Within r2SCAN+rVV10 with HSE06 band edges, the W (111)/ML SnO junction (remark: the sheet didn't stay whole; this method failed a lab check: a barrier's change between two contacts, against spectra) is found to have an electron barrier of 1.839 eV and a hole barrier of 2.15 eV.
TiB2 on N-terminated diamond(001) was studied in r2SCAN, where its interface energy equals 2.31 J/m².
Within r2SCAN, amorphous Al2Ti2O7 on 4H-SiC (remark: a learned potential made the glass) is found to have an insulator density of 3.139 g/cm³ and an insulator's optical permittivity of 3.646.
Within HSE06+SOC, GaP0.1875As0.8125/GaP0.5625As0.4375 grown on GaAs(110) is found to have an electron barrier from the first layer into the second of 0.109 eV, a hole barrier from the first layer into the second of 0.122 eV, a calculated first layer's gap of 1.433 eV and a calculated second layer's gap of 1.664 eV.
Nb4O5 (101) deposited on ThO2 (111) was studied in r2SCAN+rVV10 (remark: this method failed a lab check: work of separation), where its work of separation equals 1.53 J/m².
Within r2SCAN+rVV10, TiS2 (0001) deposited on BeP2 (11-1) is found to have a work of separation of 0.74 J/m², a shortest distance across of 2.07 Å and an interface dipole of 1.66 eV.
monoclinic Al2O3 (100) deposited on RuAl (110) was studied in r2SCAN+rVV10 (remark: an idealized interface; this method failed its lab check), where its inverse interface capacitance with relaxed ions equals 0.3 m²/F and its added equivalent oxide thickness with relaxed ions equals 0.1 Å.
Within r2SCAN, the RhGe/3C-SiC (110) interface is found to have an interface energy of 1.81 J/m².
P in place of Ge at the interface of Y3Ge5(0001) on Ge(111) (1.2×10¹⁴ per cm²) was studied in HSE06 (remark: an idealized interface; the same calculation in r2SCAN failed its lab check), where its energy relative to the main interface site (in place of Ge, in the interior of Ge) equals 0.60 eV, its energy relative to the main interface site (in place of Ge, in the third atomic layer of Ge) equals 0.42 eV, its energy relative to the main interface site (in place of Ge, in the first atomic layer of Ge) equals 0.00 eV and its energy relative to the main interface site (in place of Ge, in the interior of Y3Ge5) equals -0.48 eV.
Cl as an interstitial at the interface of Er3Si5(0001) on Si(111) (1.3×10¹⁴ per cm²) was studied in r2SCAN (remark: another sort of site lies lower; a lone dopant may differ; an idealized interface; this method failed its lab check), where its segregation energy (from the interior of Si) equals -3.13 eV, its segregation energy (from the interior of Er3Si5) equals -0.73 eV, its partition energy (inside Er3Si5 less inside Si) equals -2.41 eV and its shift of the electron barrier (doped less clean) equals 0.03 eV.
V2AlC (0001) deposited on Nb3Si (110) was studied in r2SCAN+rVV10, where its work of separation equals 5.06 J/m², its shortest distance across equals 2.57 Å and its contact potential equals 0.37 eV.
Within r2SCAN+rVV10, Ba4As2O (110) deposited on GeS (100) is found to have a work of separation of 0.42 J/m², a shortest distance across of 3.29 Å and an interface dipole of -1.48 eV.